First-principles data

baddeleyite-type HfO$_2$, F on the O site (F$_{O}$), charge 0, spin 1/2, on the O site with 3 Hf at a mean 2.08 Å, about C1 symmetry, nucleus: Hf with 6 O at 2.07 to 2.27 Å and 1 F at 2.21 Å, with the most spin / r2SCAN on HSE06 geometries (remark: hardly checked against measurements for such a metal; the orbital term is left out, and may be large; the isotropic part lacks core polarization) / isotropic component of the ¹⁷⁷Hf hyperfine tensor: -13.9 MHz / ¹⁷⁷Hf dipolar HFC A$_{dip}$ (A∥ = A$_{iso}$ + 2A_dip): 5.43 MHz
zircon-type HfSiO$_4$, Hf vacancy (V$_{Hf}$), charge +1, spin 1/2, about C1 symmetry, nucleus: Hf with 8 O at 2.05 to 2.38 Å, 2.34 Å from the atom with the most spin / hybrid DFT (HSE06) (remark: the state is in doubt; the isotropic part lacks core polarization) / isotropic component of the ¹⁷⁷Hf hyperfine tensor: -12.4 MHz / ¹⁷⁷Hf dipolar HFC A$_{dip}$ (A∥ = A$_{iso}$ + 2A_dip): -0.57 MHz
HfZrO$_4$ (Pc, #7), vacancy–vacancy complex (V$_{O}$–V$_{Zr}$), polar orthorhombic phase, Hf and Zr in alternate (001) planes, charge -3, spin 1/2, on the O site with 1 Hf and 2 Zr at a mean 2.11 Å, about C1 symmetry, nucleus: Hf with 7 O at 2.04 to 2.25 Å, 6.07 Å from the atom with the most spin / DD-PBE0 on HSE06 geometries (remark: the isotropic part lacks core polarization) / isotropic component of the ¹⁷⁷Hf hyperfine tensor: 9.90 MHz / ¹⁷⁷Hf dipolar HFC A$_{dip}$ (A∥ = A$_{iso}$ + 2A_dip): 0.26 MHz